| Formula | Symmetry | System | Theory | Remark | Result |
|---|---|---|---|---|---|
| HfSiO₄ | #141 | bismuth at the hafnium position, net spin 1 μB at charge 0 and 0 μB at charge -1 | r2SCAN | such values missed their lab check | Franck–Condon relaxation energy in charge state 0 after a vertical transition from charge state -1 0.79 eV; dimensionless Huang–Rhys coupling constant S for the defect relaxing in charge state 0 from its charge -1 geometry 13; ħω_eff, charge state q = 0, along the 0/-1 configuration coordinate 49 meV; Franck–Condon relaxation energy in charge state -1 after a vertical transition from charge state 0 0.88 eV; dimensionless Huang–Rhys coupling constant S for the defect relaxing in charge state -1 from its charge 0 geometry 15; ħω_eff, charge state q = -1, along the 0/-1 configuration coordinate 51 meV |
| hydroxylated m-HfO₂(001) with 7.6 bridging OH/nm² | - | band of the O-H stretch of OH bonded to two Hf (the higher in wavenumber of 2 such; one mode per cell) at the reacting site after the step O-H* + O-MoO2Cl* → (O)2MoO2* + HCl (earlier: MoO2Cl2 binds at O-H and loses Cl as HCl), 1.1 nm² cell | PBEsol | not checked against measurements; the product may have lower forms; rough, from few k-points | in-plane IR intensity per cell (x + y) 75 km/mol |
| a (001) superlattice of perovskite BaTiO3 and BaSnO3 | - | 2 and 2 cation planes in turn, stress-free, space group Amm2 | PBEsol | not checked against measurements; its symmetry isn't settled; a negative frequency is imaginary | lowest non-acoustic phonon frequency at the gamma point (40-atom cell, LO-TO splitting omitted) -20 cm^-1; frequency of the hardest optical Γ mode in the 40-atom cell with no LO-TO correction 764 cm^-1 |
| an O vacancy in amorphous Ga2O3 | - | 180-atom sample no. 1 | HSE06 (relaxed in HSE06) + transition-state theory with r²SCAN prefactors | a learned potential made the glass; not checked against measurements | diffusion activation energy of the defect (charge state +2, 100–400 °C) 2.05 eV; log10 of the frequency factor D_0 for diffusion in cm²/s, charge +2, 100–400 °C -0.3 |